Simulation summary

Formula & Space group & System & Method & Remark & Result \\
\hline
Ag$_{2}$Au$_{2}$La & I4/mmm, #139 & - & LDA & - & N(E) within ~0.2 eV of E$_{F}$ 0.421 states/eV per atom \\
CaRhCoP2 & I-4m2 & (100) surface, 5.8 Å film & HSE & - & N(E) within ~0.2 eV of E$_{F}$ 0.176 states/eV per atom; largest single-site spin moment (m$_{max}$) 1.290 μ_B \\
BiLaCa$_{2}$O$_{6}$(11$\bar{2}$0) & R$\bar{3}$, #148 & film 9.0 angstroms in thickness & HISS+SOC & - & calculated E$_{g}$^dir 3.759 eV \\
silver tetracyanoborate & P$\bar{4}$3m, #215 & As substitutional on N, substitution level 1/16 & vdW-DF-cx & doubtful: it includes the strain energy of another functional's geometry & substitution energy E$_{sub}$ 2.42 eV \\
PdRb$_{2}$Br$_{4}$Cl$_{2}$(101) & I4/mmm, #139 & film 17.6 angstroms in thickness & TASK & - & valence band maximum below the vacuum level 6.49 eV \\
In$_{3}$Tl$_{5}$C$_{6}$ & Pm, #6 & - & r²SCAN & - & average volume per atom 18.5 Å³ per atom \\
Nb$_{3}$Ta$_{5}$N$_{12}$ & Pm, #6 & - & PET-OMAD-S (machine-learned potential) & - & average volume per atom 9.8 Å³ per atom \\
Au$_{4}$Pd$_{4}$Hf & I4/mmm, #139 & - & GGA-PBEsol & - & heat of formation -0.46 eV/atom \\
Mo$_{2}$TaN$_{3}$(10$\bar{1}$0) & P$\bar{3}$1m, #162 & film 12.9 angstroms in thickness & r²SCAN & - & surface energy 2.66 J m⁻² \\
Al$_{4}$ScY$_{3}$(110) & P4/mmm, #123 & film 4.9 angstroms in thickness & HSEsol & doubtful: it includes the strain energy of another functional's geometry & surface energy 1.26 J m⁻² \\
Pd$_{5}$CrTe & P4/mmm, #123 & - & r²SCAN & not the ground state & N(E) within ~0.4 eV of E$_{F}$ 0.761 states/eV per atom; electron spin polarization in an energy window around E$_{F}$ 61.55 %; largest single-site spin moment (m$_{max}$) 3.682 μ_B \\
WFe$_{3}$ & Pm$\bar{3}$m, #221 & - & PBEsol+DMFT & - & calculated energy gap 0.00 eV \\
Pt3Ni & Pmmm & (110) surface, 8.8 Å film & HSE12 & doubtful: it includes the strain energy of another functional's geometry & surface energy 1.36 J m⁻² \\
CdCu$_{2}$GeTe$_{4}$ & I$\bar{4}$2m, #121 & Ag substitutional on Cu, substitution level 1/8 & LDA & doubtful: it includes the strain energy of another functional's geometry & substitution energy E$_{sub}$ 0.22 eV \\
Sb$_{4}$Se$_{3}$ & R$\bar{3}$m, #166 & neutral Se vacancy (6-fold site), 28-atom host supercell, Sb-rich regime & HSE06+D3(BJ) & doubtful: it includes the strain energy of another functional's geometry & energy of formation 1.95 eV \\
ilmenite-type magnesium metagermanate & R$\bar{3}$, #148 & Ru substitutional on Ge, with 25% ruthenium & OFR2 & - & net μ$_{spin}$ per cell 2 μ_B; largest single-site spin moment (m$_{max}$) 1.448 μ_B \\
Zn$_{5}$Be$_{5}$S$_{8}$Te$_{2}$ & Cm, #8 & - & r²SCAN & - & cell length a 26.75 angstrom; unit cell dimension b 3.724 angstrom; unit-cell parameter c 7.502 angstrom \\
CuAuLu$_{2}$ & Pmc2$_{1}$, #26 & - & vdW-DF-cx & doubtful: it includes the strain energy of another functional's geometry & heat of formation -0.55 eV/atom \\
MnBa$_{3}$N$_{3}$ & P6$_{3}$/m, #176 & Sr substitutional on Ba, substitution level 1/12 & optB88-vdW & doubtful & net μ$_{spin}$ per cell 3.864 μ_B \\
GaNaGeO$_{4}$ & I$\bar{4}$, #82 & neutral F in an interstitial position, 35-atom host supercell, chemical potentials taken from the elemental phases & r²SCAN & - & energy of formation -0.25 eV \\
Cd$_{4}$MgO$_{5}$(100) & I$\bar{4}$, #82 & film 7.8 angstroms in thickness & GGA-PBEsol & - & surface energy 1.50 J m⁻² \\
Bi$_{2}$In$_{3}$La(001) & C2/c, #15 & film 4.6 angstroms in thickness & r²SCAN & - & calculated energy gap 0.15 eV \\
SnZrHf(10$\bar{1}$0) & P$\bar{6}$2m, #189 & film 13.3 angstroms in thickness & TM & doubtful: it includes the strain energy of another functional's geometry & surface energy 2.15 J m⁻² \\
BaYZn2Ge2 & P-3m1 & (11-20) surface, 6.4 Å film & rev-vdW-DF2 & doubtful: it includes the strain energy of another functional's geometry & surface energy 0.96 J m⁻² \\
Zn$_{7}$MgS$_{4}$Se$_{4}$ & P3m1, #156 & - & PET-OMat-S (machine-learned potential) & - & heat of formation -0.83 eV/atom \\
cubic BaSnO3 & Pm-3m & Gd substituting for Ba, 12.5% Gd & GGA-PBEsol & doubtful & net μ$_{spin}$ per cell 6.915 μ_B; largest single-site spin moment (m$_{max}$) 6.887 μ_B \\
SnCoGe & F-43m & (110) surface, 18.7 Å film & HSEsol & - & N(E) within ~0.2 eV of E$_{F}$ 0.402 states/eV per atom \\
AlAuClBr$_{3}$ & P1, #1 & - & r2SCAN+D3(BJ) & - & average volume per atom 31.0 Å³ per atom \\
SnCa$_{2}$Te$_{3}$ & P$\bar{3}$m1, #164 & - & r²SCAN & doubtful & effective mass of electrons 0.26 m₀ \\
InGa3Se3S & Pm & sheet, 1 layer & LDA & - & EA 4.19 eV \\
Rb2HOCl & P21/m & (010) surface, 4.4 Å film & GGA-PBEsol & - & surface energy 0.23 J m⁻² \\
MoHf$_{2}$Ti$_{2}$C$_{5}$ & R$\bar{3}$m, #166 & neutral B in an interstitial position, 40-atom host supercell, chemical potentials taken from the elemental phases & r²SCAN & - & energy of formation 2.48 eV \\